DFT (r2SCAN) predicts that BaPtIn4 (Cmcm) has an unscreened free-electron (Drude) plasma energy of 4.47 eV, a lowest unscreened intraband plasma energy over electric-field directions of 3.40 eV, a lowest volume plasmon energy E_p of 11.11 eV, a plasmonic quality factor −ε_1/ε_2 at 633 nm of 0.79, a solar absorptance at zero transmittance of 31 % and a visible light transmittance of a 10 nm film of 27 %. DFT (r2SCAN) predicts that Mg₅PdAu₂ (#55) has an unscreened free-electron (Drude) plasma energy of 6.53 eV, a lowest unscreened intraband plasma energy over electric-field directions of 6.32 eV, a lowest volume plasmon energy E_p of 9.14 eV, a plasmonic quality factor −ε_1/ε_2 at 633 nm of 2.0, a solar absorptance at zero transmittance of 18 % and a visible light transmittance of a 10 nm film of 34 %.